Calculated properties

| compound | space group | case | functional | remark | result |
|---|---|---|---|---|---|
| Al<sub>2</sub>MnCu | P4/mmm | - | r²SCAN | - | density of states within about 0.2 eV of the Fermi level 0.382 states/eV per atom; mean Fermi velocity 5.399 10⁵ m/s; spin polarisation near the Fermi level -16.57 %; largest spin moment on one atom 2.919 μB |
| Pd<sub>3</sub>Cu<sub>3</sub>Sn<sub>2</sub> | R-3m | - | PBE | - | density of states within about 0.2 eV of the Fermi level 0.353 states/eV per atom |
| TaMoN<sub>2</sub> | Pmm2 | - | PBEsol | - | density of states within about 0.2 eV of the Fermi level 0.393 states/eV per atom; mean Fermi velocity 4.392 10⁵ m/s |
| WNiAl<sub>2</sub> | Fm-3m | - | LDA | - | density of states within about 0.2 eV of the Fermi level 0.784 states/eV per atom; mean Fermi velocity 3.860 10⁵ m/s |
| tistarite (Ti<sub>2</sub>O<sub>3</sub>) | - | +1% isotropic strain within the (10-10) plane | r²SCAN | doubtful | density of states within about 0.2 eV of the Fermi level 0.382 states/eV per atom |
| Mn2Co4GaPb | R-3m | - | PBE | - | density of states within about 0.2 eV of the Fermi level 0.455 states/eV per atom; spin polarisation near the Fermi level 67.39 %; largest spin moment on one atom 2.928 μB |
| ordered Ta<sub>0.2</sub>Nb<sub>0.8</sub>N | Cm | +1.5% isotropic strain within the (001) plane | r²SCAN | - | density of states within about 0.2 eV of the Fermi level 0.063 states/eV per atom; energy relative to the unstrained cell 10.53 meV/atom; mean in-plane stress, positive in tension 10.26 GPa |
| CuO | P4<sub>2</sub>/mmc | - | PBE | - | density of states within about 0.2 eV of the Fermi level 0.563 states/eV per atom; mean Fermi velocity 2.916 10⁵ m/s |
| Pt<sub>2</sub>Si | P6<sub>3</sub>/mmc | at the lattice parameters of Ni<sub>2</sub>Si | r²SCAN | - | density of states within about 0.2 eV of the Fermi level 0.318 states/eV per atom |
| MoAs | I41md | on the lattice of NbAs | PBE | - | density of states within about 0.2 eV of the Fermi level 0.772 states/eV per atom; mean Fermi velocity 3.249 10⁵ m/s |
| FeSb2 | I4/mcm | +0.5% uniaxial strain along [001] | PBEsol | - | density of states within about 0.2 eV of the Fermi level 0.838 states/eV per atom; largest spin moment on one atom 1.479 μB; energy relative to the unstrained cell 0.244 meV/atom; uniaxial stress, positive in tension 0.785 GPa |
| rock salt ScSb | Fm-3m | - | PBEsol | - | density of states within about 0.2 eV of the Fermi level 0.185 states/eV per atom; mean Fermi velocity 6.805 10⁵ m/s |